* VAgBaTe₃ (space group P2₁/m), (100) surface plane, 7.8 Å thin film: HSE06 total magnetic moment per atom 0.33 μB per atom